the reaction NH2N* → NH2* + N* on Rh(100); harmonic transition-state theory on optB88-vdW//rev-vdW-DF2 (remark: the same calculation in rev-vdW-DF2 missed its lab check on barriers); log10 of the forward rate constant in s⁻¹ (200 °C) 6.1; log10 of the forward rate constant in s⁻¹ (300 °C) 7.2; log10 of the forward rate constant in s⁻¹ (400 °C) 7.9; log10 of the backward rate constant in s⁻¹ (300 °C, per site at unit coverages) -4.7
H loss from adsorbed HCOOH to give HCOO* and H* on Ir(111) after preadsorption of 1.9 C5H5 per nm², 1.61 nm² cell; harmonic transition-state theory on RPBE//rev-vdW-DF2 (remark: the layer has a lower arrangement that the search missed; the reactant is unbound in this method, so this means little); log10 of the forward rate constant in s⁻¹ (200 °C) 12.3; log10 of the forward rate constant in s⁻¹ (300 °C) 12.4; log10 of the forward rate constant in s⁻¹ (400 °C) 12.4
conversion of adsorbed Ru(CH₂CHCH₂)₂ and adsorbed oxygen into adsorbed Ru(CH₂CHCH₂)(CH₂CHCH) and adsorbed OH on Ru(0001); harmonic transition-state theory on r2SCAN+rVV10//rev-vdW-DF2 (remark: the same calculation in rev-vdW-DF2 missed its lab check on barriers; a lower path, on which other bonds change too, may exist; the barrier may be far too high, as the path may not begin at the reactant's lowest pose); log10 of the forward rate constant in s⁻¹ (200 °C, per site at unit coverages) -4.9; log10 of the forward rate constant in s⁻¹ (300 °C, per site at unit coverages) -1.7; log10 of the forward rate constant in s⁻¹ (400 °C, per site at unit coverages) 0.5; log10 of the backward rate constant in s⁻¹ (300 °C, per site at unit coverages) -0.3
reaction Cu(hfac)(vtms)* → Cu(CF3C(O)CC(CF3)O)(vtms)* + H* on Al/Cu-terminated η2-CuAl(001) (axes b < c < a), hfac: hexafluoroacetylacetonate, vtms: vinyltrimethylsilane, SiC5H12; harmonic transition-state theory on rev-vdW-DF2 (remark: this method missed its lab check on barriers; the barrier may be too low, as DFT didn't follow the whole path; a much lower path may exist; it probably has a faster way to split); log10 of the forward rate constant in s⁻¹ (200 °C) -5.4; log10 of the forward rate constant in s⁻¹ (300 °C) -2.1; log10 of the forward rate constant in s⁻¹ (400 °C) 0.3; log10 of the backward rate constant in s⁻¹ (300 °C, per site at unit coverages) 5.7; log10 of the reaction probability per collision from the gas (300 °C) 0.0
reaction Al(EtCp)Cl* → AlCl* + (EtCp)* on Al-terminated Ni2Al3(10-11); harmonic transition-state theory on optB88-vdW//rev-vdW-DF2 (remark: the same calculation in rev-vdW-DF2 missed its lab check on barriers; DFT didn't follow the whole path); log10 of the forward rate constant in s⁻¹ (200 °C) 6.6; log10 of the forward rate constant in s⁻¹ (300 °C) 7.8; log10 of the forward rate constant in s⁻¹ (400 °C) 8.7; log10 of the backward rate constant in s⁻¹ (300 °C, per site at unit coverages) 1.7
the reaction CO* → C* + O* on Al/Co-terminated CoAl(110) precovered with 6.6 AlCl per nm², 0.91 nm² cell; harmonic transition-state theory on r2SCAN+rVV10//rev-vdW-DF2 (remark: the same calculation in rev-vdW-DF2 missed its lab check on clean surfaces' barriers; the slab's lower magnetic state isn't used); log10 of the forward rate constant in s⁻¹ (200 °C) -10.0; log10 of the forward rate constant in s⁻¹ (300 °C) -6.1; log10 of the forward rate constant in s⁻¹ (400 °C) -3.5; log10 of the backward rate constant in s⁻¹ (300 °C, per site at unit coverages) -1.3
surface reaction CH₃CH₂NH₂_ads → CH₂CH₂NH₂_ads + H_ads on CoSi₂(110), Co/Si termination; harmonic transition-state theory on optB88-vdW//rev-vdW-DF2 (remark: the same calculation in rev-vdW-DF2 missed its lab check on barriers); log10 of the forward rate constant in s⁻¹ (200 °C) 1.8; log10 of the forward rate constant in s⁻¹ (300 °C) 3.5; log10 of the forward rate constant in s⁻¹ (400 °C) 4.8; log10 of the backward rate constant in s⁻¹ (300 °C, per site at unit coverages) 4.2; log10 of the reaction probability per collision from the gas (300 °C) -2.9
the reaction Mo((CH3)3CN)2(N(CH3)2)2* → Mo(CH3C(CH2)(CH3)N)((CH3)3CN)(N(CH3)2)2* + H* on Mo(321) precovered with 7.8 O per nm², 1.67 nm² cell; harmonic transition-state theory on rev-vdW-DF2 (remark: this method missed its lab check on clean surfaces' barriers; the layer rearranges into a higher form than its reference, and a lower one may exist; it may split as it lands; may be too fast, as any rise to the separated fragments isn't counted); log10 of the forward rate constant in s⁻¹ (200 °C) 6.4; log10 of the forward rate constant in s⁻¹ (300 °C) 7.6; log10 of the forward rate constant in s⁻¹ (400 °C) 8.4
reaction AlI3* → AlI2* + I* on Al-terminated γ-TiAl(110) precovered with 17.5 F per nm², 1.37 nm² cell; harmonic transition-state theory on optB88-vdW//rev-vdW-DF2 (remark: the same calculation in rev-vdW-DF2 missed its lab check on clean surfaces' barriers; the surface itself rearranges; the layer rearranges into a higher form than its reference, and a lower one may exist; it may split as it lands; the layer has a lower arrangement that the search missed; the layer rearranges into a lower form than its reference; the search may have missed a lower arrangement of the layer; may include a further rebuilding of the surface; the path may rise further; only an estimate, as no saddle converged; may be too fast, as any rise to the separated fragments isn't counted); log10 of the forward rate constant in s⁻¹ (200 °C) 6.4; log10 of the forward rate constant in s⁻¹ (300 °C) 7.4; log10 of the forward rate constant in s⁻¹ (400 °C) 8.1
surface reaction SiI₂CH₃(ads) → SiICH₃(ads) + I(ads) on C49-TiSi₂(021) with Si termination (lattice parameters a < c < b); harmonic transition-state theory on optB88-vdW//rev-vdW-DF2 (remark: the same calculation in rev-vdW-DF2 missed its lab check on barriers; the surface itself rearranges); log10 of the forward rate constant in s⁻¹ (200 °C) 10.1; log10 of the forward rate constant in s⁻¹ (300 °C) 10.6; log10 of the forward rate constant in s⁻¹ (400 °C) 10.9; log10 of the backward rate constant in s⁻¹ (300 °C, per site at unit coverages) 4.6
reaction Si2Cl6* → 2 SiCl3* on Si-terminated PtSi(011) (axes b < a < c) precovered with 3.8 CH2CHCH2 per nm², 1.58 nm² cell; harmonic transition-state theory on rev-vdW-DF2 (remark: this method missed its lab check on clean surfaces' barriers; the barrier may be too low, as DFT didn't follow the whole path; DFT didn't follow the whole path; may be too fast, as any rise to the separated fragments isn't counted); log10 of the forward rate constant in s⁻¹ (200 °C) -1.0; log10 of the forward rate constant in s⁻¹ (300 °C) 1.4; log10 of the forward rate constant in s⁻¹ (400 °C) 3.1; log10 of the reaction probability per collision from the gas (300 °C, if the layer doesn't block it) -10.7
CH₃C(C)CH₂(a) → CH₃C(C)CH(a) + H(a) on the Si-terminated (110) face of Mo₅Si₃; harmonic transition-state theory on r2SCAN+rVV10//rev-vdW-DF2 (remark: the same calculation in rev-vdW-DF2 missed its lab check on barriers); log10 of the forward rate constant in s⁻¹ (200 °C) 0.8; log10 of the forward rate constant in s⁻¹ (300 °C) 3.1; log10 of the forward rate constant in s⁻¹ (400 °C) 4.7; log10 of the backward rate constant in s⁻¹ (300 °C, per site at unit coverages) 2.3